DFT results

Formula  Space group  Method  Result
TaNiSi  F-43m  PBEsol  density of states within about 0.2 eV of the Fermi energy 0.717 states/eV per atom; mean Fermi velocity ⟨v_F⟩ 3.877 10⁵ m/s; shear modulus (VRH average) 79.32 GPa; E_Hill 210.5 GPa; elastic modulus C11 305.3 GPa; elastic modulus C12 151.4 GPa
ZrVCN  P4/mmm  MACE-MPA-0 (machine-learned potential)  formation energy from the elements -1.0 eV/atom